{"compound": "ZrO2 in the tetragonal P42/nmc structure with Nd replacing 6.25% of the cations, charge-balanced by vacancies on 1.56% of the O sites", "system": "coherent with the (001) plane of the polar phase at 0% biaxial strain, in its own most stable orientation, one SQS supercell (Zr30Nd2O63)", "method": "r²SCAN+rVV10", "effective CN of Nd": 7.8, "mean Nd bond length [Å]": 2.395, "effective CN of Zr": 6.3, "mean Zr bond length [Å]": 2.144, "effective CN of O": 3.2, "mean O bond length [Å]": 2.154}
{"compound": "perovskite-type BaTiO3 in which neodymium replaces 6 of the barium atoms and aluminum replaces 6 of the titanium atoms in 8 formula units", "system": "one quasi-random cell, stress-free, space group Ama2", "method": "r²SCAN+rVV10", "remark": "not checked against measurements", "effective coordination number (ECN) of neodymium": 10.5, "maximum displacement d_max of Nd from its ideal site [Å]": 0.13, "mean aluminum–ligand distance [Å]": 1.911, "shortest Al–ligand distance [Å]": 1.892, "effective coordination number (ECN) of aluminum": 6, "maximum displacement d_max of Al from its ideal site [Å]": 0.03}